Calculations on cleavage on the (111) plane of elemental ruthenium (Fm-3m) (cut between atomic planes 2.19 Å apart) with r2SCAN (remark: not checked against measurements) yield an ideal work of separation to form two surfaces relaxed with (1×1) periodicity of 5.13 J/m², a sum of the unrelaxed surface energies of the two cleavage faces (γ_1 + γ_2) of 5.35 J/m², a peak tensile stress in unrelaxed cleavage of 38.6 GPa, a separation δ at maximum traction of 0.51 Å and a rigid decohesion energy per bond crossing the cleavage plane of 0.69 eV.